HSE12 gives Cl substituting for O (site 3 of 3) in Ag9Ge2O8I in C2/m (1 in every 16 substituted) a density of states within about 0.4 eV of the Fermi level of 0.045 states/eV per atom. DFT (r2SCAN) gives the (11-20) face of intermetallic Ti3Cu4Al2 in P-3m1 (slab thickness = 6.4 Å) a mean distance to the nearest neighbour of 2.541 Å, a distance between the film's outermost nuclei of 4.365 Å and a shortest distance between two atoms of 2.502 Å.